Within r2SCAN meta-GGA, the (001) face of Nb2Ru (space group I4/mmm) (19.1 Å film) is found to have a work function of 4.1 eV.